LaYS2 (R-3m), (11-20) surface, 7.9 Å film / BLYP / workfunction 1.7 eV
tetragonal Hf₅SnSb₂(101) surface (I4/mcm), slab thickness = 5.0 Å / DFT (PBEsol) / workfunction 4.3 eV
Cr₄Ru, slab cut parallel to the (100) plane, ≈10-Å-thick layer, film plane {210} in the underlying cubic frame, outermost Cr exchanged for Mn / r2SCAN meta-GGA (remark: doubtful) / workfunction 4.1 eV
cubic NiAlGe(110) surface (F4̄3m), slab thickness = 9.9 Å / DFT-LDA / workfunction 4.9 eV
tetragonal LaYGa₂(110) surface (P4/mmm), slab thickness = 20.5 Å / r2SCAN meta-GGA / workfunction 3.2 eV
tetragonal ordered Sn₀.₅Ge₃.₅C(100) surface (I4̄m2), slab thickness = 7.4 Å / DFT (PBEsol) / workfunction 4.6 eV
rhombohedral cobalt (Co) (R3̄m), (0001) surface, slab thickness = 14.7 Å / r²SCAN+rVV10 / workfunction 4.7 eV [lab value: Co (P63/mmc): work function 5.2 eV (single crystal, (0001) face, angle-resolved photoemission)]
tetragonal ordered ZrIn₀.₅Al₀.₅(100) surface (I4̄m2), slab thickness = 6.2 Å / HSE06 hybrid DFT / workfunction 3.7 eV
tetragonal Y₅Au₄Al(101) surface (P4/mmm), slab thickness = 3.5 Å / DFT (PBEsol) / workfunction 3.3 eV
trigonal PtNiAgAl₃(112̄0) surface (P3m1), slab thickness = 4.3 Å / DFT (PBEsol) / workfunction 4.6 eV
SiBiTe₃, tin-on-bismuth substitution (Sn_Bi) in a sheet, 1/6 substitution / DFT-LDA (remark: doubtful) / workfunction 5.1 eV
cubic TiTcCoSn(110) surface (F4̄3m), slab thickness = 8.7 Å / TASK / workfunction 3.9 eV